Crystal & System & Theory & Result \\
\hline
intermediate in the aqueous cleavage of the Si-H bond of Si(OSiH3)3-H (a cluster model of silicon's native oxide) by HF & 3 further explicit waters, etchant at 1 mol/L, associative path; at this point: adduct & ωB97M-V/SMD//B3LYP-D4 & Si-H Wiberg bond order (bond to the leaving group) 0.82; IAO charge on the central Si atom 1.66 e; IAO partial charge of the leaving hydrogen atom -0.23 e; WBI of the newly formed Si–F bond 0.46 \\
intermediate in the aqueous oxidation of the Si-H bond of Si-H at a corner of a ten-atom cage cut from silicon and capped with H, as on a (111) face (a cluster model of silicon) by H2O2 & 3 further explicit waters, etchant at 1 mol/L, multistep oxidation; at this point: adduct & ωB97M-V/SMD//B3LYP-D4 & Si-H Wiberg bond order (bond to the leaving group) 0.89; IAO charge on the central Si atom 0.31 e; IAO partial charge of the leaving hydrogen atom -0.14 e; WBI of the newly formed Si–O bond 0.29 \\
intermediate in the aqueous oxidation of the Si-H bond of Si(SiH3)2(OH)-H (a cluster model of silicon) by H2O2 & 3 further explicit waters, etchant at 1 mol/L, multistep oxidation; at this point: adduct & ωB97M-V/SMD//B3LYP-D4 & Si-H Wiberg bond order (bond to the leaving group) 0.92; IAO charge on the central Si atom 0.63 e; IAO partial charge of the leaving hydrogen atom -0.14 e \\
first transition state in the aqueous cleavage of the Si-H bond of Si(SiH3)(OH)2-H (a cluster model of silicon) by F⁻ & 3 further explicit waters, etchant at 1 mol/L, associative path; at this point: Si-F forms & ωB97M-V/SMD//B3LYP-D4 & Si-H Wiberg bond order (bond to the leaving group) 0.86; IAO charge on the central Si atom 1.26 e; IAO partial charge of the leaving hydrogen atom -0.21 e; Wiberg bond index (WBI) for the incipient Si–F bond 0.19 \\
the second transition state in the aqueous cleavage of the Si-H bond of Si(OSiH3)3-H (a cluster model of silicon's native oxide) by HF with H3O⁺ & 3 further explicit waters, etchant at 1 mol/L, its parts already together, associative path; at this point: Si-H breaks and H transfer & ωB97M-V/SMD//B3LYP-D4 & Si-H Wiberg bond order (bond to the leaving group) 0.38; IAO charge on the central Si atom 1.81 e; IAO partial charge of the leaving hydrogen atom -0.23 e \\
intermediate in the aqueous cleavage of the Si-H bond of Si(GeH3)(SiH3)2-H (a cluster model of SiGe) by HF & 3 further explicit waters, etchant at 1 mol/L, associative path; at this point: adduct & ωB97M-V/SMD//B3LYP-D4 & Si-H Wiberg bond order (bond to the leaving group) 0.90; IAO charge on the central Si atom 0.42 e; IAO partial charge of the leaving hydrogen atom -0.15 e; WBI of the newly formed Si–F bond 0.30 \\
second transition state in the aqueous cleavage of the Si-H bond of SiH3-H by OH⁻ & 3 further explicit waters, etchant at 1 mol/L, associative path; at this point: Si-H breaks & ωB97M-V/SMD//B3LYP-D4 & Si-H Wiberg bond order (bond to the leaving group) 0.22; IAO charge on the central Si atom 0.93 e; IAO partial charge of the leaving hydrogen atom -0.48 e \\
second transition state in the aqueous cleavage of the Si-H bond of SiH(SiH3)2-H (a cluster model of silicon) by OH⁻ & 4 further explicit waters, etchant at 1 mol/L, associative path; at this point: Si-H breaks & ωB97M-V/SMD//B3LYP-D4 & Si-H Wiberg bond order (bond to the leaving group) 0.15; IAO charge on the central Si atom 0.66 e; IAO partial charge of the leaving hydrogen atom -0.43 e \\
the first transition state in the aqueous oxidation of the Si-H bond of Si(OH)3-H by H2O2 & 3 further explicit waters, etchant at 1 mol/L, multistep oxidation; at this point: Si-O forms and H transfer & ωB97M-V/SMD//B3LYP-D4 & Si-H Wiberg bond order (bond to the leaving group) 0.79; IAO charge on the central Si atom 1.64 e; IAO partial charge of the leaving hydrogen atom -0.26 e; Wiberg bond index (WBI) for the incipient Si–O bond 0.38 \\
first transition state in the aqueous cleavage of the Si-H bond of Si(OH)F2-H by HF2⁻ & 3 further explicit waters, etchant at 1 mol/L, associative path; at this point: Si-F forms & ωB97M-V/SMD//B3LYP-D4 & Si-H Wiberg bond order (bond to the leaving group) 0.84; IAO charge on the central Si atom 1.78 e; IAO partial charge of the leaving hydrogen atom -0.22 e; Wiberg bond index (WBI) for the incipient Si–F bond 0.14 \\
the second intermediate in the aqueous cleavage of the Si-H bond of SiHF2-H by HF2⁻ & 3 further explicit waters, etchant at 1 mol/L, associative path; at this point: adduct & ωB97M-V/SMD//B3LYP-D4 & Si-H Wiberg bond order (bond to the leaving group) 0.73; IAO charge on the central Si atom 1.50 e; IAO partial charge of the leaving hydrogen atom -0.32 e \\
first transition state in the aqueous cleavage of the Si-H bond of Si(OSiH3)3-H (a cluster model of silicon's native oxide) by water (helped by HF) & 3 further explicit waters, etchant at 1 mol/L, associative path; at this point: Si-O forms and 2 H transfers & ωB97M-V/SMD//B3LYP-D4 & Si-H Wiberg bond order (bond to the leaving group) 0.82; IAO charge on the central Si atom 1.60 e; IAO partial charge of the leaving hydrogen atom -0.23 e; Wiberg bond index (WBI) for the incipient Si–O bond 0.43 \\
intermediate in the aqueous cleavage of the Si-H bond of SiH(GeH3)2-H (a cluster model of SiGe) by F⁻ & 3 further explicit waters, etchant at 1 mol/L, associative path; at this point: adduct & ωB97M-V/SMD//B3LYP-D4 & Si-H Wiberg bond order (bond to the leaving group) 0.91; IAO charge on the central Si atom 0.57 e; IAO partial charge of the leaving hydrogen atom -0.16 e; WBI of the newly formed Si–F bond 0.28 \\
first transition state in the aqueous oxidation of the Si-H bond of SiH2F-H by HO2⁻ & 3 further explicit waters, etchant at 1 mol/L, multistep oxidation; at this point: Si-O forms & ωB97M-V/SMD//B3LYP-D4 & Si-H Wiberg bond order (bond to the leaving group) 0.92; IAO charge on the central Si atom 1.08 e; IAO partial charge of the leaving hydrogen atom -0.18 e; Wiberg bond index (WBI) for the incipient Si–O bond 0.09 \\
transition state in the aqueous cleavage of the Si-H bond of Si(GeH3)(SiH3)2-H (a cluster model of SiGe) by HF2⁻ & 3 further explicit waters, etchant at 1 mol/L, direct path with no adduct; at this point: Si-F forms, Si-H breaks and H transfer & ωB97M-V/SMD//B3LYP-D4 & Si-H Wiberg bond order (bond to the leaving group) 0.06; IAO charge on the central Si atom 0.49 e; IAO partial charge of the leaving hydrogen atom -0.15 e; Wiberg bond index (WBI) for the incipient Si–F bond 0.52 \\
second transition state in the aqueous cleavage of the Si-H bond of Si(SiH3)2(OH)-H (a cluster model of silicon) by HF2⁻ & 3 further explicit waters, etchant at 1 mol/L, associative path; at this point: Si-H breaks and H transfer & ωB97M-V/SMD//B3LYP-D4 & Si-H Wiberg bond order (bond to the leaving group) 0.42; IAO charge on the central Si atom 0.98 e; IAO partial charge of the leaving hydrogen atom -0.32 e \\
intermediate in the aqueous oxidation of the Si-H bond of Si(GeH3)F2-H (a cluster model of SiGe) by H2O2 & 3 further explicit waters, etchant at 1 mol/L, multistep oxidation; at this point: adduct & ωB97M-V/SMD//B3LYP-D4 & Si-H Wiberg bond order (bond to the leaving group) 0.86; IAO charge on the central Si atom 1.35 e; IAO partial charge of the leaving hydrogen atom -0.21 e; WBI of the newly formed Si–O bond 0.48 \\
second transition state in the aqueous cleavage of the Si-H bond of Si(SiH3)3-H (a cluster model of silicon) by HO2⁻ (keeping its O-O bond) & 3 further explicit waters, etchant at 1 mol/L, associative path; at this point: Si-H breaks and H transfer & ωB97M-V/SMD//B3LYP-D4 & Si-H Wiberg bond order (bond to the leaving group) 0.23; IAO charge on the central Si atom 0.43 e; IAO partial charge of the leaving hydrogen atom -0.27 e \\
the first transition state in the aqueous cleavage of the Si-H bond of Si(GeH3)2(OH)-H (a cluster model of SiGe) by HF & 3 further explicit waters, etchant at 1 mol/L, associative path; at this point: Si-F forms and 2 H transfers & ωB97M-V/SMD//B3LYP-D4 & Si-H Wiberg bond order (bond to the leaving group) 0.91; IAO charge on the central Si atom 0.80 e; IAO partial charge of the leaving hydrogen atom -0.17 e; Wiberg bond index (WBI) for the incipient Si–F bond 0.28 \\
intermediate in the aqueous cleavage of the Si-H bond of SiH(SiH3)2-H (a cluster model of silicon) by water (helped by HF) & 3 further explicit waters, etchant at 1 mol/L, associative path; at this point: adduct & ωB97M-V/SMD//B3LYP-D4 & Si-H Wiberg bond order (bond to the leaving group) 0.60; IAO charge on the central Si atom 0.46 e; IAO partial charge of the leaving hydrogen atom -0.30 e; WBI of the newly formed Si–O bond 0.38 \\
Si(OSiH$_{3}$)$_{3}$-H in water & before any attack on the bond shown by the dash & ωB97M-V/SMD//B3LYP-D4 & Si-H Wiberg bond order (bond to the leaving group) 0.85; IAO charge on the central Si atom 1.69 e; IAO partial charge of the leaving hydrogen atom -0.19 e; orbital energy of the HOMO -10.949 eV; energy of the lowest unoccupied molecular orbital (which may be diffuse) 0.882 eV \\
intermediate in the aqueous oxidation of the Si-H bond of SiF3-H by peracetic acid & 3 further explicit waters, etchant at 1 mol/L, multistep oxidation; at this point: adduct & ωB97M-V/SMD//B3LYP-D4 & Si-H Wiberg bond order (bond to the leaving group) 0.80; IAO charge on the central Si atom 1.78 e; IAO partial charge of the leaving hydrogen atom -0.24 e; WBI of the newly formed Si–O bond 0.50 \\
first transition state in the aqueous oxidation of the Si-H bond of SiH(SiH3)2-H (a cluster model of silicon) by HO2⁻ & 3 further explicit waters, etchant at 1 mol/L, multistep oxidation; at this point: Si-O forms & ωB97M-V/SMD//B3LYP-D4 & Si-H Wiberg bond order (bond to the leaving group) 0.83; IAO charge on the central Si atom 0.30 e; IAO partial charge of the leaving hydrogen atom -0.23 e; Wiberg bond index (WBI) for the incipient Si–O bond 0.20 \\